Computed values

GGA-PBEsol predicts that Ge$_{2}$S$_{2}$SeSn$_{2}$Te in Pm (remark: doubtful: it includes the strain energy of another functional's geometry) has a mixing energy relative to Sn$_{2}$Ge$_{2}$Se$_{3}$Te and Sn$_{2}$Ge$_{2}$S$_{3}$Te in the Pm structure of 2.751 meV/atom.
PET-MAD-S 1.6 (machine-learned potential) gives Ge$_{2}$SSe$_{2}$Sn$_{2}$Te in Pm (remark: doubtful: it includes the strain energy of another functional's geometry) a mixing energy relative to Sn$_{2}$Ge$_{2}$Se$_{3}$Te and Sn$_{2}$Ge$_{2}$S$_{3}$Te in the Pm structure of 5.687 meV/atom.